Simulation summary

- In2AlAs3 [I4/mmm]: r2SCAN+rVV10 energy of formation -0.2 eV per atom
- oxide argyrodite Li6PO5Br, biaxial ε∥ = +0.5%, (001) plane: HSE06 computed band gap 7.1 eV